Calculated properties

Crystal, Method, Remark, Calculated gap with tail states [eV]
amorphous Si95Ti5 oxynitride with 23% N, hybrid DFT (HSE06), a learned potential made the glass, 3.426
a-Si₀.₈₈La₀.₀₆Ta₀.₀₆O₁.₄₀₅N₀.₃₉₆, hybrid DFT (HSE06), a learned potential made the glass, 3.803
amorphous 53SiO₂·47MgO, hybrid DFT (HSE06), a learned potential made the glass, 5.421
amorphous 84SiO₂·10.5Sc₂O₃·5.5TiO₂, hybrid DFT (HSE06), a learned potential made the glass, 5.156